1. NiIrRu₂ (space group Pmm2): PET-OMat-S (machine-learned potential) (remark: without LO-TO splitting) highest phonon wavenumber at q = 0 (without LO–TO splitting) 244 cm-1
2. Mg₃CdF₈ (space group C2/m): DFT (PBEsol) atomic volume 11.9 Å³ per atom
3. Pb₂HfBa₃O₉ (space group Amm2): DFT (PBE) effective mass of electrons 0.17 m0
4. Na2PtH6 (space group Fm-3m): DFT (PBEsol) bulk modulus B 25 GPa